Computed values

Formula; Space group; Theory; Remark; Result; experiment
In2Sb2Te3Se3; Pm, monoclinic; r²SCAN+D3(BJ); doubtful; directionally averaged hole effective mass (harmonic mean) 0.445 m₀; -
In3GaTe2Se2; R3m, rhombohedral; r²SCAN+D3(BJ); -; directionally averaged hole effective mass (harmonic mean) 0.258 m₀; -
FeTaO4; F222, orthorhombic; r²SCAN+rVV10; -; "directionally averaged hole effective mass (harmonic mean) 2.097 m₀; largest atomic spin magnetic moment 3.946 Bohr magnetons"; FeTaO4 (P42/mnm): ordered moment 2.96 μB (for Fe, 77 K)
Mg2SbAsO6; Cmcm; PBEsol; -; "directionally averaged hole effective mass (harmonic mean) 2.506 m₀; ω_max(Γ) of the simulation cell 932.0 cm^-1"; -
Fr2RbBiH5F; I4mm, tetragonal; HSE12; doubtful; directionally averaged hole effective mass (harmonic mean) 1.810 m₀; -
InSe3; P1, triclinic; HSE06+D3(BJ); doubtful; directionally averaged hole effective mass (harmonic mean) 1.024 m₀; -
Cs3Au2Cl; Immm, orthorhombic; LDA; -; directionally averaged hole effective mass (harmonic mean) 0.617 m₀; -
CaAlSiN3; P21, monoclinic; PBEsol; -; "directionally averaged hole effective mass (harmonic mean) 1.814 m₀; Hill shear modulus 92.58 GPa; VRH Young's modulus 236.1 GPa; Hill-averaged Poisson ratio 0.275; longitudinal acoustic velocity (polycrystalline average) 9.584 km s⁻¹"; -
Be2Si2P3As; C2, monoclinic; TASK; -; directionally averaged hole effective mass (harmonic mean) 0.277 m₀; -
SrGa2O4; Pnma; r2SCAN; -; directionally averaged hole effective mass (harmonic mean) 1.407 m₀; -
FrLuSe2; R-3m, rhombohedral; LDA+SOC; -; directionally averaged hole effective mass (harmonic mean) 0.334 m₀; -
CsLaSe2O8; P-3m1, trigonal; BEEF-vdW; doubtful; directionally averaged hole effective mass (harmonic mean) 3.340 m₀; -
Ca2Au2SeTeF2; P4mm, tetragonal; r²SCAN+rVV10; -; directionally averaged hole effective mass (harmonic mean) 0.823 m₀; -
Cd2Mg5O7; R3m; r2SCAN; -; directionally averaged hole effective mass (harmonic mean) 1.179 m₀; -
SrCa3Se8; P2; AM05; doubtful: the gap is so narrow that the bands may be inverted; directionally averaged hole effective mass (harmonic mean) 0.551 m₀; -
NaAgGa2S4; I-42m; r2SCAN; doubtful; directionally averaged hole effective mass (harmonic mean) 1.093 m₀; -